First-principles data

| crystal | system | theory | remark | reaction energy for separately adsorbed reactants and products [eV] |
|---|---|---|---|---|
| reaction H2O2* → 2 OH* on Rh(111) precovered with 1.9 (MeCp) per nm² | periodic surface cell of 1.57 square nanometres | rev-vdW-DF2 | not checked against measurements | -2.77 |
| reaction Zr(CH3C(CH2)CH3)Cp2Cl* → ZrCp2Cl* + CH3C(CH2)CH3* on Al-terminated D023-ZrAl3(110) | - | r2SCAN+rVV10//rev-vdW-DF2 | this method puts whole depositions too far uphill | -0.53 |